Simulation summary

Compound  Case  Method  Remark  Transition-state energy relative to the adsorbed reactant [eV]
oxygen transfer to the surface (MoOCl4* → MoCl4* + O*) on Si-terminated Mo3Si(110) with an initial Si adatom density of 8.9 nm⁻²  1.35 nm² of surface per periodic cell  optB88-vdW//rev-vdW-DF2  the same calculation in rev-vdW-DF2 missed its lab check on clean surfaces' barriers; an adsorbed state may be short-lived; it may split as it lands; the surface itself rearranges; only an estimate, as no saddle converged  1.35
the reaction TiCpCl3* → TiCl3* + (Cp)* on Al-terminated γ-TiAl(110) precovered with 7.3 Cl per nm²  1.37 nm² cell  r²SCAN+rVV10//rev-vdW-DF2  the same calculation in rev-vdW-DF2 missed its lab check on clean surfaces' barriers; the surface itself rearranges; the energy of spin polarization is rev-vdW-DF2's; the layer rearranges into a lower form than its reference; the program warned about an electronic state; counts from the reactant's rearranged layer; the search may have missed a lower arrangement of the layer; may include a further rebuilding of the surface; the layer is metastable; a lower path may have been missed; only an estimate, as no saddle converged; the slab's lower magnetic state isn't used  2.57